First-principles data

ordered Ga0.4Al0.6As [I-4m2, #119] (-0.8% biaxial strain parallel to (001)) was studied in PBE, where its strain normal to the (001) plane equals 0.721 %. Ta2PbSiGe4 [P-42m] (-1% biaxial strain in the (001) plane) was studied in PBE, where its strain normal to the (001) plane equals 1.335 %. Sr2ZrRuO6 [I4/m, #87] (-2% biaxial strain parallel to (001)) was studied in PBEsol, where its strain normal to the (001) plane equals 1.248 %. Within r2SCAN+D3(BJ), LiOH [P4/nmm, #129] (-1% biaxial strain parallel to (001)) is found to have a strain normal to the (001) plane of 1.113 %.